At the PBEsol at r2SCAN's lattice level, a N substitutional on O in theta-Al2O3 (defect charge +2, O site with CN = 3, C1 point symmetry) shows a bond length N-O (at the defect) of 1.385 Å. According to HSE06 at r2SCAN's lattice, La on Zr's site next to N on O's site in HfZrO4 in Pc (polar orthorhombic phase, Hf and Zr in alternate (001) planes, charge 0, at a 3-fold site of O, C1 symmetry) has a bond length N-O (at the defect) of 1.506 Å.